Simulation summary

intermetallic Mg₂Rh₃In (space group P4/mmm, No. 123) by DFT (r2SCAN) → In quadrupolar coupling constant CQ (absolute value) 44.4 MHz, position of the highest-frequency peak in the indium NQR spectrum 7.40 MHz
scandium copper silicide (ScCuSi₂) (space group Cmcm, No. 63) by DFT (r2SCAN) → Cu quadrupolar coupling constant CQ (absolute value) 5.66 MHz, position of the highest-frequency peak in the copper NQR spectrum 3.22 MHz
intermetallic MoNi₂Rh (space group Pmmn, No. 59) by DFT (r2SCAN) → Ni quadrupolar coupling constant CQ (absolute value) 5.22 MHz, position of the highest-frequency peak in the nickel NQR spectrum 2.72 MHz, Vzz(Rh) 6.45 ×10²¹ V/m², EFG asymmetry parameter η at the Rh site 0.66
Cu(BF₄)F (space group C2/c, No. 15) by r²SCAN+U → B quadrupolar coupling constant CQ (absolute value) 0.192 MHz, position of the highest-frequency peak in the boron NQR spectrum 0.105 MHz